Calculated properties

Rb4CdZnSn2 [C2/m], Cu_Zn, on 1 of 4 sublattice sites by SevenNet-l3i5+D3(BJ) (machine-learned potential) → substitution energy 0.76 eV